Calculations on tetragonal hafnium zirconate in P-4m2 (+1.5% (001) biaxial strain) with HSE06@PBE yield a theoretical band gap E_g of 6.00 eV.
With PET-MAD-S 1.6 (machine-learned potential), we obtain for rhombohedral MgHgS2 in R3m (+3% (0001) biaxial strain) a wavenumber of the lowest-lying optical phonon at the Brillouin zone centre (negative if imaginary) of 49.12 cm⁻¹.
With PET-OMat-S (machine-learned potential), we obtain for Ba2SrPbHf4O12 in I4/mmm (-0.8% uniaxial strain along [100]) an average volume per atom of 14.5 Å³/atom.
With r2SCAN, we obtain for rhombohedral MgInAlO4 in R3m a harmonic average of the effective mass of holes over crystal directions of 2.660 m_e.